compound	symmetry	system	functional	remark	result
monoclinic ZrO2	P2_1/c	calcium-for-zirconium substitution next to a chlorine-for-oxygen substitution (Ca_Zr–Cl_O), charge -2, spin 1/2, on the O site with 3 Zr at a mean 2.09 Å, about C1 symmetry, nucleus: Zr with 6 O at 2.05 to 2.29 Å and 1 Cl at 2.47 Å, with the most spin	HSE	hardly checked against measurements for such a metal; much of the isotropic part may be the PAW potential's error; the isotropic part is numerically unsure by about 3 MHz; the orbital term is left out, and may be large; the isotropic part lacks core polarization	smallest-magnitude principal value of the ⁹¹Zr hyperfine tensor 35.8 MHz; zirconium-91 principal hyperfine coupling (intermediate in magnitude) 55.7 MHz; largest-magnitude principal value of the ⁹¹Zr hyperfine tensor 75.6 MHz
AlNi3	Pm-3m	phosphorus interstitial (P_i), in equilibrium with P2 at 1 bar, compound phases excluded	PBEsol on rescaled r²SCAN geometries	not checked against measurements; run without spin, though r2SCAN would give the crystal moments; beyond the dilute limit, so only a formal value	log10 of the phosphorus solubility (atoms per host atom) at 100 °C 7.6; log10 of the phosphorus solubility (atoms per host atom) at 400 °C 1.6; log10 of the phosphorus solubility (atoms per host atom) at 800 °C -1.1
reaction Co(acac)3* → Co(acac)2* + acac* on Co/Si-terminated CoSi(100) precovered with 14.1 Si per nm²	-	1.56 nm² cell, acac: acetylacetonate	harmonic transition-state theory on r²SCAN+rVV10//rev-vdW-DF2	the same calculation in rev-vdW-DF2 missed its lab check on clean surfaces' barriers; the surface itself rearranges; the energy of spin polarization is rev-vdW-DF2's; the slab's lower magnetic state isn't used; may be too fast, as any rise to the separated fragments isn't counted	log10(k_1/s⁻¹), forward step, T = 200 °C 10.4; log10(k_1/s⁻¹), forward step, T = 300 °C 11.3; log10(k_1/s⁻¹), forward step, T = 400 °C 12.0
(3-dimethylaminopropyl)dimethylindium adsorbed on hydroxylated bixbyite In2O3(111), with 3.4 bridging OH per nm²	-	adsorbed without dissociation, 0.56/nm²	RPBE-D3//r²SCAN+rVV10	not checked against measurements; partly dissociated, with a bond stretched by over 18%; electrons probably enter the slab's conduction band, so it's sensitive to the cell and method; a bond of the surface opens	binding energy to the surface (negative if bound) -1.26 eV
β-Ga2O3	-	strontium-for-gallium substitution (Sr_Ga), charge +1, spin 1, on the Ga site with 6 O at a mean 2.00 Å, about Cs symmetry, nucleus: O with 3 Ga at 1.87 to 2.08 Å, 2.36 Å from the atom with the most spin, mean of 2 alike	PBEsol on HSE06 geometries	a lower, rearranged state exists; the sign means little, as η is near 1	eQV_zz/h at the ¹⁷O nucleus 3.04 MHz
4H-SiC	P6_3mc	magnesium-for-silicon substitution next to a carbon vacancy (Mg_Si–V_C), 4H polytype, charge -1, Cs symmetry, local vibrational mode: the 3rd highest of 3, mostly of atoms other than the defect's Mg, in a phonon gap	r²SCAN	its lab check passed, but had no case like this	²⁴Mg → ²⁶Mg isotope shift of the harmonic frequency (defect Mg atom substituted) -1.2 cm-1
clean InP(110) surface	-	surface In atom (bonded to 3 P, and to O of the adsorbate; 0.4 Å below the adsorbate-free surface's top heavy atom) beside reacted H2O2 (split into O (on P) and H2O (on In)), surface concentration Γ = 0.68 nm⁻²	r²SCAN ΔSCF on r²SCAN+rVV10 geometries	its lab check passed, but had no case like this; its calibration, in a metal, may not carry over; other products may be lower	In 3d5/2 BE (vs. E_vac of the adsorbate-free surface, one-point calibration to experiment) 449.20 eV
aqueous conversion of [Y(NH2O)(H2O)6]²⁺ (distorted dodecahedral, singlet, ligand bound by 1 O on N and 1 amine N) to [Y(NH2OH)(OH)(H2O)5]²⁺ (capped octahedral, singlet, ligand bound by 1 O on N, protonated at amine N)	-	balanced by liquid water; ligand, in any protonation state: hydroxylamine	ωB97M-V/SMD//B3LYP-D4 with no outer waters	not checked against measurements	ΔG⦵ at 25 °C 6.3 kJ mol⁻¹
zinc-blende ZnS	-	argon interstitial (Ar_i)	r²SCAN	-	Q_Bader(Ar), q = +2 -0.03 e; Q_Bader(Ar), q = 0 -0.10 e
Zn3MgSe4	P-43m	silicon-for-zinc substitution (Si_Zn), ordered alloy	HSE	a further charge may be stable	highest stable defect charge state 2 e; lowest stable defect charge state 0.00 e
IrO2	P4_2/mnm	sulfur interstitial (S_i), S on the O site with the host atom pushed off it, p(H2S) = p(H2) = 1 bar, assuming no compound formation	r²SCAN+rVV10 on rescaled r²SCAN geometries	not checked against measurements	log10 of the sulfur solubility (atoms per host atom) at 100 °C -61.3; log10 of the sulfur solubility (atoms per host atom) at 400 °C -35.4; log10 of the sulfur solubility (atoms per host atom) at 800 °C -23.2
initially bare tetragonal SrTiO3(001), TiO2-ended, after replacing 5.0 O per nm² by 2 Br each	-	1.21 nm² cell	r²SCAN+rVV10	a rebuilt layer, which a real surface needn't reach	VBM of the upper half of the slab vs. vacuum -6.70 eV; conduction band minimum of the slab's upper half relative to vacuum -4.91 eV
shorted PbZr0.5Ti0.5O3-based FeCAP (P4mm phase, (001) orientation) with Ir(001) electrodes	-	17 cation planes thick, ending in PbO, ordered alloy, fcc Ir strained to fit the film, abrupt single-domain model, planes counted from the interface that the polarization points away from	r²SCAN+rVV10	not checked against measurements	out-of-plane polar offset Δz(cation–anion) at cation plane 7 0.49 Å; out-of-plane polar offset Δz(cation–anion) at cation plane 8 0.37 Å; out-of-plane polar offset Δz(cation–anion) at cation plane 9 0.49 Å; out-of-plane polar offset Δz(cation–anion) at cation plane 10 0.37 Å; out-of-plane polar offset Δz(cation–anion) at cation plane 11 0.49 Å; out-of-plane polar offset Δz(cation–anion) at cation plane 12 0.37 Å
SiCl2F2(ads) → SiClF2(ads) + Cl(ads) on Ti5Si3(0001) with mixed Si/Ti termination	-	-	RPBE//rev-vdW-DF2	not checked against measurements; the program warned about an electronic state	reaction energy at infinite separation of the adsorbed species -1.73 eV
the aqueous cleavage of the Ge-Si bond of GeH(SiH3)(OH)-SiH3 (a cluster model of SiGe) by HF2⁻ with NH4⁺	-	3 further explicit waters, etchant at 1 mol/L, its parts already together, direct path with no adduct	LC-ωPBE-D3(BJ)/SMD//B3LYP-D4	this method missed its lab check; ωB97M-V's barriers for Ge and SiGe are far above those from measured etch rates	free energy of activation ΔG_act (25 °C, max. rise from reactants or any prior minimum) 151.0 kJ mol⁻¹; log10 of the Eyring rate constant per bond (s⁻¹) at 25 °C and 1 M preassociated etchant -13.7
GaF3(01-12), fivefold site	-	reaction Ga* + 3 F* + 2 Hdmae(g) → Ga vacancy + GaF(dmae)2(g) + 2 HF(g) (dmae = 2-dimethylaminoethoxide) at a top Ga atom (originally bonded to 5 F), in-plane supercell area: 2.01 nm2	r²SCAN+rVV10	this method missed its lab check on which materials etch	energy of the overall reaction per atom removed 3.30 eV
gaseous Ir(OAc)	-	name: (acetato)iridium	G0W0@ωB97X-D3(BJ)//ωB97X-D3(BJ)	not checked against measurements; a ground state's spin is unsure	electron binding energy of occupied level 7, numbered downward from the highest with degenerate levels taken together 9.6 eV; electron binding energy of occupied level 8, numbered downward from the highest with degenerate levels taken together 9.8 eV; electron binding energy of occupied level 9, numbered downward from the highest with degenerate levels taken together 11.1 eV; electron binding energy of occupied level 10, numbered downward from the highest with degenerate levels taken together 11.6 eV; electron binding energy of occupied level 11, numbered downward from the highest with degenerate levels taken together 12.0 eV; electron binding energy of occupied level 12, numbered downward from the highest with degenerate levels taken together 12.3 eV
SiCl3N(C(CH3)(NCH3))(CH3) adsorbed on the mixed Co/Si-terminated CoSi2(110) surface	-	-	r²SCAN+rVV10//rev-vdW-DF2	the same calculation in rev-vdW-DF2 missed its lab check on binding energies; a lower, chelated state may have been missed	ΔG of adsorption at 200 °C and a pressure of 10 Pa, harmonic adsorbate model 0.62 eV; ΔG of adsorption at 300 °C and a pressure of 10 Pa, harmonic adsorbate model 0.92 eV; ΔG of adsorption at 400 °C and a pressure of 10 Pa, harmonic adsorbate model 1.22 eV
VN	P-6m2	diffusion of interstitial fluorine, via kick-out of N by F, at the rate-limiting saddle point for 3D diffusion, F coordinated by 3 V and 2 N, host N off-lattice	r²SCAN	-	minimum F-V distance 1.78 Å; minimum F-N distance 1.90 Å; d(F–V_N) with the vacancy at the nearest ideal N site 0.96 Å; jump length of F 1.79 Å
orthorhombic Sb2S3	-	palladium-for-antimony substitution (Pd_Sb), Wyckoff position 4c, coordinated by 5 S at an average distance of 2.70 Å	r²SCAN+rVV10	-	Q_Bader(Pd), q = +1 0.58 e; Q_Bader(Pd), q = 0 0.54 e; Q_Bader(Pd), q = -1 0.43 e; Q_Bader(Pd), q = -3 0.00 e
non-crystalline In–Ga–Zn oxide with [In]:[Ga]:[Zn] = 3:1:1	-	O atom (bonded to 2 In and 1 Ga; to 1 In and 1 Ga without the defect; 3.63 Å from the defect) at an O vacancy (charge 0; the missing O was bonded to 4 In; nearest metals In at 1.8 Å, In at 1.9 Å, In at 2.3 Å, In at 2.8 Å and Zn at 3.8 Å)	r²SCAN	not checked against measurements; a learned potential made the glass; the structure isn't a minimum in HSE06; includes a lasting rearrangement of the glass; with the core hole its sign may differ	initial-state chemical shift of the O 1s binding energy from its mean in the defect-free film -0.17 eV; ΔE_B(O 1s, initial state) with respect to the same site in the defect-free cell 0.60 eV
monolayer HfOI2 in the NbOI2 structure	-	after relaxation of an initially polar structure	GGA-PBEsol	the same calculation in r2SCAN+rVV10 missed its lab check; it has no polar well	metal off-centering along the M–O chain direction 0.000 Å
bare Ru(0001) surface	-	surface Ru atom (bonded to 9 Ru, and to Al of the adsorbate; level with the adsorbate-free surface's top heavy atom; one of 3 alike) beside the adsorbed product of the step AlMe2* → AlMe* + Me* (earlier: AlMe3 monomer dissociates at its bond to Me), surface concentration Γ = 0.99 nm⁻²	RPBE ΔSCF on r²SCAN+rVV10 geometries	its lab check passed, but had no case like this; one Me had left the Al atom beforehand, which the equation doesn't show; the product may have lower forms	Ru 3d5/2 core-level binding energy relative to E_F (calibrated against one experimental peak) 279.62 eV; Ru 3d5/2 relative binding energy (substrate line set to zero) -0.38 eV
Pt	Fm-3m	argon interstitial (Ar_i), most stable site: Ar substituting for Pt with the Pt atom pushed out, Ar with 13 Pt neighbours, Pt atoms relaxed off their lattice sites	r²SCAN	run without spin, though r2SCAN would give the crystal moments	minimum Ar-Pt distance 2.87 Å; d(Ar–V_Pt) with the vacancy at the nearest ideal Pt site 0.16 Å